We ran hybrid DFT (HSE06) on C₂H₃BF₄LiN in P2₁/c and found that its computed least direct gap is 8.88 eV and its computed band gap with spin-orbit coupling is 8.87 eV.
We ran hybrid DFT (HSE06) on Na₂Y₂O(BO₃)₂ in P2₁/c and found that its computed least direct gap is 6.21 eV and its computed band gap with spin-orbit coupling is 6.19 eV.
We ran hybrid DFT (HSE06) on ordered Mg₀.₅Cd₀.₅S in P4/mmm and found that its computed least direct gap is 2.49 eV and its computed band gap with spin-orbit coupling is 1.23 eV.
When KIn₅I₆ in C2/m is calculated with r2SCAN+rVV10, the computed least direct gap is 1.69 eV and the computed band gap with spin-orbit coupling is 1.63 eV.
We ran DFT (r2SCAN) on pyrite-type ZnF₂ and found that its computed least direct gap is 4.31 eV. When ZnF2 (P42/mnm) is measured, the band gap is 7.0 eV.
We ran r2SCAN+U on CrPaGe₂O₈ in I-4m2 and found that its computed least direct gap is 1.80 eV and its computed band gap with spin-orbit coupling is 1.73 eV.
We ran DFT (r2SCAN) on TlLa(SO₃)₂ in C2/c and found that its computed least direct gap is 4.05 eV and its computed band gap with spin-orbit coupling is 3.63 eV.
We ran hybrid DFT (HSE06) on rhombohedral SrUO₄ and found that its computed least direct gap is 3.89 eV, its computed band gap with spin-orbit coupling is 3.37 eV and its computed least direct gap with spin-orbit coupling is 3.64 eV.